First-principles data

We ran r2SCAN+rVV10 on a neutral Sb atom on N's site in GaN(000-1)-(2×2)-Ga_ad, clean surface (1.05 nm² cell) (remark: this method missed its lab check) and found that its segregation energy from the fifth atomic layer to a top-layer site that bears an adatom (negative if favourable) is -4.83 eV, its segregation energy from the fifth atomic layer to a threefold top-layer site (negative if favourable) is -4.34 eV and its ΔE<sub>seg</sub> from the 5th to the 3rd atomic layer (negative favours segregation) is -2.40 eV. We ran r2SCAN molecular dynamics on the recoil ejection of HfBr from the surface of a-HfO<sub>2</sub> carrying 6.7 OH nm⁻², 1.7 nm⁻² of which were then replaced by Br (kick along the outward normal to the group HfBr as a whole, which has 5 Hf-O bonds to the surface and whose Hf lies 2.58 Å below the highest atom, 1.19 nm² cell at 0 K, one trajectory after a recoil of 16.45 eV) (remark: may be off, as the trajectory didn't conserve energy well; a learned potential made the glass) and found that its emission angle θ with respect to the surface normal as the HfBrO(OH)<sub>2</sub> comes clear is 12 °, its surface-parallel component of the HfBrO(OH)<sub>2</sub> translational energy at escape is 0.06 eV, its KE_rot + KE_vib of HfBrO(OH)<sub>2</sub> as it clears the surface is 0.62 eV, its kinetic energy E<sub>k</sub> of the slab as the HfBrO(OH)<sub>2</sub> comes free of the surface is 1.83 eV and its maximum atomic displacement in the slab as the HfBrO(OH)<sub>2</sub> clears the surface is 0.91 Å. We ran r2SCAN+rVV10 on Ti at the coincidence interface between Cu(111) and bilayer graphene (substituting for Cu 0.7 Å from the interface plane, one solute atom per 0.66 nm², matched at 12:13 surface cells, rotated by 16.1°, graphene strained by -1.5% and -1.5%) (remark: not checked against measurements; an idealized interface, with no sites tried inside the graphene) and found that its E<sub>seg</sub> relative to a substitutional site in bulk Cu (negative if bound) is -0.13 eV. When the gas-phase dissociative ionization e⁻ + PdMe2(PMe3) → PdMe2 + PMe3⁺ + 2 e⁻ is calculated with r2SCAN-D4//ωB97X-D3(BJ) (remark: not checked against measurements), the thermodynamic threshold energy at 0 K is 8.91 eV. When a bilayer of BiTeCl (Te-Bi-Cl from the bottom) in AbC BaC stacking (sites lettered from the bottom, anions in capitals) is calculated with r2SCAN+rVV10, the vertical separation between the closest atomic planes of neighboring layers is 3.024 Å, the ω<sub>shear</sub> (rigid layers) is 14.1 cm⁻¹ and the wavenumber of the rigid-layer breathing mode is 22.8 cm⁻¹. When NH2N adsorbed on Rh(100) is calculated with RPBE//rev-vdW-DF2 (remark: the same calculation in rev-vdW-DF2 missed its lab check), the formation energy ΔE<sub>f</sub> with respect to gaseous NH<sub>3</sub> and H<sub>2</sub> is 1.75 eV. We ran RPBE//r2SCAN+rVV10 on the reaction 1/2 O2(g) → O(surface) on initially bare Au(111), after adsorbing 27.5 O per nm² (0.87 nm² cell) (remark: r2SCAN+rVV10 missed its lab check; a rebuilt layer, which a real surface needn't reach) and found that its mean differential reaction energy over the range from zero to this coverage is 0.26 eV and its mean energy of reaction for raising the coverage from 20.6 per nm² to this value is 0.30 eV. We ran harmonic transition-state theory on RPBE//rev-vdW-DF2 on dissociation of adsorbed O<sub>2</sub> into 2 adsorbed O atoms on Hf/N-terminated HfN(100) (remark: no saddle was found on the path) and found that its lg(k<sub>fwd</sub>/s⁻¹) at 200 °C is 13.0, its lg(k<sub>fwd</sub>/s⁻¹) at 300 °C is 13.1, its lg(k<sub>fwd</sub>/s⁻¹) at 400 °C is 13.1, its log10 of the backward rate constant in site⁻¹ s⁻¹ at 300 °C and unit coverages is -17.8 and its log10 of the reactive sticking coefficient at 300 °C is 0.0. When Ga on Al's site next to La on Al's site in α-Al2O3 (R-3c) (charge -1, spin 1/2, about C1 symmetry, nucleus: Al with 6 O at 1.84 to 1.98 Å, 3.67 Å from the atom with the most spin) is calculated with PBEsol on HSE06 geometries (remark: this charge is never the stable one), the atomic spin population (Voronoi partitioning) is 0.002 electrons. When F on O's site next to P on Si's site in ZrSiO4 (I41/amd) (in its lowest form at each charge) is calculated with DD-r2SCAN (remark: not checked against measurements), the relaxation volume ΔV<sub>rel</sub> of the 0 charge state is 2.1 Å^3, the dE_f/dε for biaxial strain in the (001) plane, tension positive, q = 0 is 11 meV/%, the strain derivative of the defect formation energy for uniaxial stress along [100] (tensile strain positive), charge state 0, minimum over defect orientations is -9 meV/% and the strain derivative of the defect formation energy for uniaxial stress along [100] (tensile strain positive), charge state 0, maximum over defect orientations is 20 meV/%. When an O atom (bonded to 2 Ga and 1 Zn; 3.21 Å from the defect) at interstitial H (charge -1; as a hydroxyl; nearest metals Ga at 2.4 Å, Ga at 2.5 Å, In at 2.5 Å, Ga at 3.3 Å and Ga at 3.5 Å) in amorphous phase of In-Ga-Zn-O with 1:4:1 cation stoichiometry is calculated with HSE06 on r2SCAN geometries (remark: such values missed their lab check; a learned potential made the glass; the structure isn't a minimum in HSE06; metals trap two of the electrons, and in HSE06 such forms are almost never as stable as charge +1; includes a lasting rearrangement of the glass), the ¹⁷O quadrupole coupling constant (C_Q) is 3.13 MHz. When the reaction O-BMe2* + NH3 → O-BMe(NH2)* + CH4 (co-reactant's ligand exchange; following O-H* + BMe3 → O-BMe2* + CH4; the grafted B is bonded to one O of the surface) on (101) face of α-cristobalite (SiO<sub>2</sub>) bearing 4.9 single silanols (≡Si–OH) per square nanometre (1.63 nm² cell) is calculated with HSE06-D3(BJ)//r2SCAN+rVV10, the computed HOMO–LUMO gap of the thin slab before reaction (including surface states) is 6.81 eV, the E<sub>HOMO</sub> (slab, vs. vacuum, before reaction) is -8.09 eV, the lowest unoccupied energy level of the starting slab with respect to vacuum is -1.28 eV, the computed gap between the highest occupied and lowest unoccupied levels of the thin slab at the transition state (surface states included) is 6.15 eV, the computed post-reaction bandgap of the thin slab with surface states included and any volatile product desorbed is 6.72 eV and the energy of the slab's highest occupied state with respect to vacuum after reaction and desorption of any gaseous byproduct is -7.90 eV. When Ca adatom on a free-standing 1H-WSe<sub>2</sub> monolayer containing a single top-layer Se vacancy is calculated with RPBE on r2SCAN+rVV10 geometries (remark: the same calculation in r2SCAN+rVV10 missed its lab check), the −ΔE<sub>ads</sub> at the most stable site, relative to the free atom is 2.33 eV, the energy at the penetration transition state, referenced to the free atom is 3.88 eV, the energy change from an adatom on the pristine sheet to the most stable site is -2.28 eV and the energy change from an adatom on the pristine sheet to the transition state for crossing the sheet is 3.94 eV. We ran HSE06 on r2SCAN geometries on a Ga atom (bonded to 4 O; 1.55 Å from the defect) at an O vacancy (charge +2; the missing O was bonded to 3 Ga; nearest metals Ga at 1.6 Å, Ga at 2.0 Å, Ga at 2.1 Å, Ga at 3.6 Å and Ga at 3.6 Å) in am-Ga<sub>2</sub>O<sub>3</sub> (remark: such values missed their lab check; a learned potential made the glass; includes a lasting rearrangement of the glass) and found that its quadrupole interaction constant C_Q of the ⁷¹Ga nucleus is -19.4 MHz. We ran rev-vdW-DF2 on SiH<sub>3</sub>Cl on δ-Ni<sub>2</sub>Si(100) in the b < a < c setting, Ni-terminated, precovered with CO (5.7 nm⁻²) (1.05 nm² cell) (remark: the layer rearranges into a higher form than its reference, and a lower one may exist; it may split as it lands) and found that its net QTAIM charge on the adsorbate is 0.00 e, its work function shift upon adsorption is 0.00 eV and its top harmonic vibrational frequency of the adsorbed species is 2190 cm⁻¹. When the reaction I* + H* → HI(g) (recombinative desorption) at the two atoms of one dimer (Ge-I and Sn-H) on otherwise bare Ge(001)-(2×1) (2.56 nm² cell) is calculated with transition-state theory on RPBE//r2SCAN+rVV10 (remark: r2SCAN+rVV10 missed its lab check on barriers), the base-10 logarithm of the barrier-crossing rate constant in s⁻¹ at 300 °C is 3.3, the base-10 logarithm of the barrier-crossing rate constant in s⁻¹ at 400 °C is 4.8 and the base-10 logarithm of the barrier-crossing rate constant in s⁻¹ at 500 °C is 5.9.